Calculated properties

formula  system  theory  remark  result
amorphous Ga-Zn-O with Ga:Zn = 2:1  Ga atom (bonded to 4 O; 3.41 Å from the defect) at an O vacancy holding one H (charge +1; as H on metal; the missing O was bonded to 2 Ga and 1 Zn; nearest metals Ga at 1.8 Å, Zn at 2.1 Å, Ga at 2.7 Å, Ga at 3.6 Å and Ga at 3.6 Å)  LAK on r2SCAN geometries  such values missed their lab check; a learned potential made the glass  quadrupole coupling C_Q of ⁷¹Ga -11.4 MHz
amorphous multicomponent oxide with In, Ga and Zn cations in a mole ratio of 1:2:1  Ga atom (bonded to 5 O at 1.89 to 2.11 Å), defect-free quenched configuration #8  r2SCAN with semicore states  such values missed their lab check; a learned potential made the glass  quadrupole coupling C_Q of ⁷¹Ga -20.8 MHz
amorphous multicomponent oxide with In, Ga and Zn cations in a mole ratio of 3:1:1  Ga atom (bonded to 4 O; 3.12 Å from the defect) at interstitial H (charge +1; as a hydroxyl; nearest metals Zn at 2.3 Å, In at 2.6 Å, In at 2.6 Å, In at 2.6 Å and In at 3.0 Å)  LAK on r2SCAN geometries  such values missed their lab check; a learned potential made the glass; the structure isn't a minimum in HSE06; includes a lasting rearrangement of the glass  quadrupole coupling C_Q of ⁷¹Ga -14.0 MHz
amorphous In-Ga-O with In:Ga = 1:2  Ga atom (bonded to 5 O; 3.76 Å from the defect) at an O vacancy with one H 3.6 Å away (charge -1; as H on metal; the missing O was bonded to 1 In and 2 Ga; the metals nearest to the vacant site are In at 1.5 Å, Ga at 1.7 Å, In at 2.5 Å, Ga at 3.0 Å and Ga at 3.3 Å)  DFT (r2SCAN)  such values missed their lab check; a learned potential made the glass; metals trap two of the electrons, and in HSE06 such forms are almost never as stable as charge +1; the sign means little, as η is near 1  quadrupole coupling C_Q of ⁷¹Ga -12.1 MHz; field-gradient asymmetry η 0.94
amorphous Ga-Zn-O with Ga:Zn = 5:1  Ga atom (bonded to 4 O at 1.83 to 1.89 Å), defect-free quenched configuration #8  r2SCAN with semicore states  such values missed their lab check; a learned potential made the glass  quadrupole coupling C_Q of ⁷¹Ga -8.7 MHz
amorphous Ga-Zn-O with Ga:Zn = 1:1  Ga atom (bonded to 4 O; 3.07 Å from the defect) at interstitial H (charge -1; as H on metal; nearest metals Zn at 1.6 Å, Zn at 1.8 Å, Ga at 3.1 Å, Ga at 3.1 Å and Zn at 3.3 Å)  LAK on r2SCAN geometries  such values missed their lab check; a learned potential made the glass; usually not the lowest form at this charge; the sign means little, as η is near 1  quadrupole coupling C_Q of ⁷¹Ga 15.7 MHz
glassy Ga2O3  Ga atom (bonded to 5 O at 1.87 to 1.99 Å), defect-free quenched configuration #8  r2SCAN with semicore states  such values missed their lab check; a learned potential made the glass; the sign means little, as η is near 1  quadrupole coupling C_Q of ⁷¹Ga 24.0 MHz
amorphous In-Ga-O with In:Ga = 1:5  Ga atom (bonded to 4 O; 2.93 Å from the defect) at an O vacancy (charge +2; the missing O was bonded to 3 Ga; nearest metals Ga at 2.2 Å, Ga at 2.6 Å, Ga at 2.9 Å, Ga at 3.1 Å and Ga at 3.1 Å)  DFT (r2SCAN)  such values missed their lab check; a learned potential made the glass; the sign means little, as η is near 1  quadrupole coupling C_Q of ⁷¹Ga 12.4 MHz; field-gradient asymmetry η 0.99
amorphous Ga-Zn-O with Ga:Zn = 1:5  Ga atom (neighbours O at 1.84, 1.85 and 1.86 Å; H at 1.62 Å; nearest metal Zn at 3.02 Å; 1.62 Å from the defect) at an O vacancy holding two H (charge +2; as one H on metal and a hydroxyl; the missing O was bonded to 2 Ga and 1 Zn; nearest metals Ga at 1.7 Å, Zn at 2.0 Å, Ga at 2.9 Å, Zn at 3.0 Å and Ga at 3.3 Å)  HSE06 on r2SCAN geometries  such values missed their lab check; a learned potential made the glass  quadrupole coupling C_Q of ⁷¹Ga 8.3 MHz; field-gradient asymmetry η 0.68
amorphous multicomponent oxide with In, Ga and Zn cations in a mole ratio of 2:3:1  Ga atom (bonded to 5 O; to 4 O without the defect; 2.47 Å from the defect) at interstitial H (charge +1; as a hydroxyl; nearest metals Ga at 2.4 Å, Ga at 2.5 Å, Ga at 2.9 Å, Ga at 2.9 Å and In at 3.4 Å)  HSE06 on r2SCAN geometries  such values missed their lab check; a learned potential made the glass  quadrupole coupling C_Q of ⁷¹Ga 10.8 MHz
amorphous In-Ga-O with In:Ga = 2:1  Ga atom (with a share of the trapped electrons; neighbours O at 1.84, 1.86 and 1.94 Å; nearest metal In at 2.58 Å; 1.94 Å from the defect) at an O vacancy holding one H (charge -1; as H on metal; the missing O was bonded to 2 In and 2 Ga; nearest metals In at 1.9 Å, Ga at 1.9 Å, Ga at 2.1 Å, In at 2.6 Å and Ga at 3.5 Å)  DFT (r2SCAN)  such values missed their lab check; a learned potential made the glass; metals trap two of the electrons, and in HSE06 such forms are almost never as stable as charge +1  quadrupole coupling C_Q of ⁷¹Ga 15.0 MHz; field-gradient asymmetry η 0.35
amorphous multicomponent oxide with In, Ga and Zn cations in a mole ratio of 3:2:1  Ga atom (bonded to 4 O; 3.36 Å from the defect) at an O vacancy with one H 2.8 Å away (charge -1; as H on metal; the missing O was bonded to 4 In; the metals nearest to the vacant site are In at 1.7 Å, In at 2.0 Å, In at 2.2 Å, In at 2.4 Å and Ga at 3.4 Å)  HSE06 on r2SCAN geometries  such values missed their lab check; a learned potential made the glass; it may ionize in a larger cell; metals trap two of the electrons, and in HSE06 such forms are almost never as stable as charge +1  quadrupole coupling C_Q of ⁷¹Ga 15.4 MHz
amorphous In-Ga-O with In:Ga = 1:1  Ga atom (bonded to 4 O at 1.84 to 1.89 Å), defect-free quenched configuration #7  r2SCAN with semicore states  such values missed their lab check; a learned potential made the glass  quadrupole coupling C_Q of ⁷¹Ga 17.0 MHz
amorphous multicomponent oxide with In, Ga and Zn cations in a mole ratio of 1:3:2  Ga atom (bonded to 4 O; 3.91 Å from the defect) at an O vacancy (charge 0; the missing O was bonded to 1 In, 1 Ga and 2 Zn; nearest metals In at 1.5 Å, Zn at 1.8 Å, Ga at 2.0 Å, Zn at 2.5 Å and Ga at 3.6 Å)  LAK on r2SCAN geometries  such values missed their lab check; a learned potential made the glass  quadrupole coupling C_Q of ⁷¹Ga 8.2 MHz
amorphous In-Ga-Zn oxide (In:Ga:Zn = 5:1:6)  Ga atom (with a share of the trapped electrons; neighbours O at 1.91, 1.93 and 1.98 Å; nearest metal Zn at 2.42 Å; 1.71 Å from the defect) at an O vacancy with one H 2.0 Å away (charge -1; as H on metal; the missing O was bonded to 1 In, 1 Ga and 1 Zn; the metals nearest to the vacant site are Zn at 1.6 Å, Ga at 1.7 Å, In at 2.3 Å, Zn at 3.4 Å and In at 3.4 Å)  HSE06 on r2SCAN geometries  such values missed their lab check; a learned potential made the glass; it may ionize in a larger cell; metals trap two of the electrons, and in HSE06 such forms are almost never as stable as charge +1  quadrupole coupling C_Q of ⁷¹Ga -24.0 MHz; field-gradient asymmetry η 0.74
amorphous In-Ga-Zn oxide (In:Ga:Zn = 2:1:1)  Ga atom (with a share of the trapped electrons; neighbours O at 1.89, 1.94 and 2.01 Å; nearest metal Zn at 2.47 Å; 1.8 Å from the defect) at an O vacancy holding one H (charge -1; as H on metal; the missing O was bonded to 1 In, 1 Ga and 1 Zn; nearest metals Zn at 1.5 Å, Ga at 1.8 Å, In at 2.0 Å, Ga at 2.7 Å and Zn at 3.5 Å)  DFT (r2SCAN)  such values missed their lab check; a learned potential made the glass; the structure isn't a minimum in HSE06; it may ionize in a larger cell; metals trap two of the electrons, and in HSE06 such forms are almost never as stable as charge +1  quadrupole coupling C_Q of ⁷¹Ga -25.1 MHz; field-gradient asymmetry η 0.31
amorphous multicomponent oxide with In, Ga and Zn cations in a mole ratio of 1:4:1  Ga atom (bonded to 4 O; 3.45 Å from the defect) at interstitial H (charge +1; as a hydroxyl; nearest metals Ga at 2.4 Å, Ga at 2.4 Å, Ga at 2.8 Å, Zn at 3.0 Å and Ga at 3.1 Å)  LAK on r2SCAN geometries  such values missed their lab check; a learned potential made the glass  quadrupole coupling C_Q of ⁷¹Ga 18.6 MHz